Computed values

1. Li₂PdTl (space group F4̄3m): r²SCAN maximum zone-center phonon frequency without the nonanalytic correction 353 1/cm, frequency of the lowest-lying optical mode 121 1/cm, r.m.s. frequency √⟨ω²⟩ of the vibrational modes 222 1/cm